With PBEsol, we obtain for diffusion of the pair of substitutional C and a vacancy on Si sites along the (211) twin boundary in C11b WSi2 (remark: not checked against measurements) a segregation energy relative to the same defect in bulk WSi2 (negative = favourable) of -1.29 eV.